DFT-LDA run on RbCaSbBr6 in P312, #149 (remark: doubtful: it relaxed to a cell whose proportions differ from the given one's by over 8%) finished: volume = 34 A^3/atom
HSE06 hybrid DFT run on barium calcium magnesium telluride (BaCa3MgTe5) in Cm, #8 finished: calculated E_g = 2.2 eV